Calculated properties

[r²SCAN] orthorhombic In2TaVO8 (Amm2, #38) (remark: doubtful): hole effective mass (harmonic mean over directions) = 1.832 mₑ
[PBE] tetragonal Fe2PtNi9 (P4/mmm, #123), copper substituting for nickel (Cu_Ni) (site 1 of 4), 5.56% Cu-doped: electronic density of states near the Fermi level (within about 0.4 eV) = 0.998 states/eV per atom, spin polarisation near the Fermi level = -52.54 %, total magnetic moment per cell = 22.31 Bohr magnetons, highest spin magnetic moment among all atomic sites = 2.797 Bohr magnetons
[MACE-MPA-0 (machine-learned potential)] L21 MnAu2Al: heat of formation = -0.26 eV per atom
[PET-OMAD-S+D3(BJ) (machine-learned potential)] tetragonal hafnia, (100) slab, 3.6 Å slab: surface energy σ = 1.40 J/m2
[PBE] tetragonal Nb2Cr2CN (P4mm, #99), (110) slab, 8.6 Å slab (remark: doubtful): electronic density of states near the Fermi level (within about 0.2 eV) = 0.604 states/eV per atom
[LDA] PdSe (P63/mmc), (10-10) surface, 13.3 Å film (remark: doubtful: it includes the strain energy of another functional's geometry): surface energy σ = 0.75 J/m2
[PBE] orthorhombic Fe2CoNi (Pmmm, #47), (110) slab, 6.2 Å slab: electronic density of states near the Fermi level (within about 0.2 eV) = 0.938 states/eV per atom, spin polarisation near the Fermi level = -70.84 %, highest spin magnetic moment among all atomic sites = 2.860 Bohr magnetons
[PBE] trigonal Ba2SrZr3O9 (P-3m1, #164): volume = 15.0 Å³/atom
[LDA] rhombohedral Na2Li2Ta3NbO12 (R3, #146): elastic stiffness c33 = 249.2 GPa, elastic stiffness c44 = 77.35 GPa, max. Γ phonon freq. (computed cell) = 933.6 cm-1, Voigt-Reuss-Hill Poisson ratio ν_VRH = 0.240, polycrystalline longitudinal sound velocity = 5.920 km s⁻¹, shear sound speed (polycrystalline) = 3.464 km s⁻¹
[PBEsol] rhombohedral scandium aluminate (ScAlO3) (R32, #155), indium substituting for aluminum (In_Al), substitution level 1/8 (remark: doubtful): substitution energy = 3.69 eV
[HSE06@PBE] alpha-quartz silicon dioxide (P3_121, #152), (0001) slab, 5.5 Å slab: theoretical VBM–CBM gap = 5.40 eV; vs measured: bulk SiO2 (quartz, P3121): band gap 9.0 eV (approximate)
[PET-MAD-S 1.6 (machine-learned potential)] monoclinic Hg3Zn3Te4Se2 (Cm, #8): heat of formation = -0.42 eV per atom